crystal	system	method	remark	ion-clamped dielectric constant perpendicular to c	out-of-plane optical dielectric constant (parallel to c)
wurtzite ZnO alloyed with Cd at 8.33% of the cation sites	(0001) film, biaxial strain ε = 0%, one quasi-random cation arrangement in a Zn44Cd4O48 cell	DFT-r2SCAN	the same calculation in r2SCAN+rVV10 missed its lab check	4.52	4.58
wurtzite-structure GaN containing 25 at.% strontium and 25 at.% titanium relative to total cations	zero stress, one Ga24Sr12Ti12N48 special quasirandom structure (SQS)	DFT-HSE06	the same calculation in r2SCAN+rVV10 missed its lab check	5.76	5.75